Relaxed structures from a DFT study of a free-standing (010) film of 9 cation layers cut from β (C2/m) Ga2O3; indexed on a 12.2 × 3.0 × 5.8 Å cell, bare

They can include metastable forms, forms that only their symmetry keeps from distorting, and reference structures, such as a clean host or a free molecule. Many lattices were held, and may come from another functional. Learned potentials proposed many of the starting structures, and made any amorphous part.

A film (36 Ga and 54 O atoms), relaxed in r2SCAN+rVV10:
90
Lattice="5.8131 0 0 2.8975 11.8942 0 0 0 29.1" pbc="T T F"
O 4.152 4.491 6.994
O 4.721 8.06 6.992
Ga 4.437 6.276 7.31
O 2.616 2.161 8.531
Ga 3.196 4.149 8.512
O 2.96 6.158 8.535
O 5.911 6.396 8.538
Ga 5.674 8.405 8.511
O 6.251 10.395 8.531
Ga 2.985 0.331 8.773
O 1.671 4.147 9.923
Ga 5.921 5.218 9.887
Ga 2.947 7.336 9.885
O 7.198 8.409 9.921
O 1.523 0.31 9.966
O 4.447 0.352 9.966
O 4.49 8.388 10.048
Ga 1.553 2.232 10.142
O 4.378 4.166 10.05
Ga 7.315 10.324 10.141
Ga 4.482 1.415 11.466
O 6.078 2.303 11.533
Ga 3.138 4.421 11.516
O 5.935 6.223 11.476
O 2.935 6.332 11.475
Ga 5.73 8.135 11.515
O 2.791 10.253 11.532
Ga 4.387 11.139 11.466
O 2.893 2.393 11.57
O 5.976 10.161 11.569
O 1.565 0.275 13.015
O 4.406 0.385 13.016
O 1.699 4.223 13.019
O 4.309 4.326 13.046
Ga 5.922 5.206 13.012
Ga 2.948 7.35 13.011
O 4.56 8.23 13.045
O 7.17 8.332 13.018
Ga 1.479 2.216 13.062
Ga 7.391 10.338 13.061
O 6.059 2.303 14.55
O 5.947 6.227 14.55
O 2.922 6.33 14.55
Ga 5.78 8.147 14.55
O 6.008 10.166 14.55
Ga 4.415 11.149 14.55
Ga 4.454 1.406 14.55
O 2.861 2.389 14.55
Ga 3.089 4.409 14.55
O 2.81 10.251 14.55
Ga 1.479 2.216 16.038
Ga 7.391 10.338 16.038
O 1.565 0.275 16.084
O 4.406 0.385 16.084
O 1.699 4.223 16.081
O 4.309 4.326 16.054
Ga 5.922 5.206 16.088
Ga 2.948 7.35 16.089
O 4.56 8.23 16.054
O 7.17 8.333 16.082
O 2.894 2.394 17.53
O 5.976 10.162 17.531
Ga 4.482 1.415 17.634
O 6.078 2.303 17.567
Ga 3.139 4.421 17.584
O 5.935 6.223 17.624
O 2.935 6.332 17.625
Ga 5.73 8.135 17.585
O 2.791 10.253 17.568
Ga 4.387 11.14 17.634
Ga 1.553 2.232 18.958
Ga 7.315 10.324 18.959
O 1.523 0.31 19.134
O 4.447 0.352 19.135
O 4.379 4.167 19.05
O 4.49 8.388 19.051
O 1.672 4.147 19.177
Ga 5.921 5.219 19.213
Ga 2.947 7.336 19.215
O 7.198 8.409 19.179
Ga 2.985 0.331 20.327
O 2.617 2.162 20.569
Ga 3.196 4.15 20.588
O 2.96 6.158 20.565
O 5.91 6.396 20.562
Ga 5.674 8.405 20.589
O 6.25 10.395 20.569
Ga 4.436 6.277 21.79
O 4.152 4.492 22.106
O 4.721 8.061 22.108

A film (36 Ga and 54 O atoms), relaxed in r2SCAN+rVV10:
90
Lattice="5.8131 0 0 2.8975 11.8942 0 0 0 29.2" pbc="T T F"
O 4.15 4.467 7.004
O 4.718 8.035 7.037
Ga 4.44 6.249 7.338
O 2.637 2.106 8.548
Ga 3.213 4.11 8.528
O 5.929 6.358 8.55
O 2.98 6.118 8.58
Ga 5.688 8.368 8.551
O 6.269 10.339 8.567
Ga 3.004 0.273 8.798
O 1.692 4.102 9.942
Ga 5.944 5.184 9.902
Ga 2.968 7.302 9.926
O 1.547 0.253 9.996
O 4.471 0.295 9.985
O 7.217 8.363 9.956
O 4.403 4.125 10.058
O 4.513 8.347 10.096
Ga 1.573 2.178 10.151
Ga 7.332 10.271 10.187
Ga 4.5 1.355 11.485
O 6.095 2.246 11.538
Ga 3.156 4.384 11.511
O 5.957 6.19 11.49
O 2.959 6.299 11.516
Ga 4.404 11.076 11.494
O 2.915 2.343 11.581
Ga 5.749 8.099 11.573
O 5.996 10.11 11.613
O 2.807 10.195 11.58
O 1.58 0.208 13.047
O 4.418 0.317 13.031
O 1.718 4.182 13.018
O 4.336 4.292 13.032
Ga 5.946 5.175 13.023
Ga 1.5 2.15 13.051
Ga 2.973 7.323 13.054
O 4.588 8.195 13.116
O 7.19 8.289 13.064
Ga 7.414 10.276 13.133
O 6.06 2.243 14.519
O 2.88 2.34 14.533
Ga 3.107 4.379 14.503
Ga 4.461 1.332 14.562
O 5.982 6.205 14.56
O 2.964 6.305 14.597
Ga 5.806 8.121 14.647
O 6.023 10.105 14.629
O 2.816 10.183 14.631
Ga 4.422 11.071 14.583
Ga 1.48 2.149 15.975
O 1.715 4.187 16.02
O 4.36 4.287 15.987
O 1.577 0.224 16.101
O 4.407 0.309 16.095
Ga 5.954 5.197 16.089
Ga 3.002 7.328 16.145
O 4.634 8.154 16.215
O 7.214 8.276 16.153
Ga 7.409 10.265 16.193
Ga 3.146 4.337 17.426
O 2.901 2.348 17.451
O 6.035 2.318 17.467
Ga 4.484 1.34 17.622
O 2.965 6.228 17.654
O 5.935 6.16 17.675
O 5.987 10.09 17.703
O 2.822 10.234 17.674
Ga 4.43 11.095 17.665
Ga 5.835 8.117 17.797
Ga 1.512 2.223 18.816
O 4.349 4.031 18.96
O 1.672 4.127 18.963
O 1.589 0.409 19.076
Ga 5.873 5.062 19.146
O 4.508 0.409 19.182
Ga 2.86 7.181 19.249
O 7.243 8.288 19.158
O 4.567 7.968 19.43
Ga 7.618 10.235 19.37
Ga 3.027 0.477 20.27
Ga 3.045 4.133 20.297
O 2.571 2.317 20.576
O 3.09 10.309 20.639
O 3.188 5.945 20.713
O 6.101 10.598 20.686
O 6.045 5.488 20.883
Ga 4.621 9.485 20.889
Ga 4.888 6.792 21.216
O 4.862 8.244 22.196
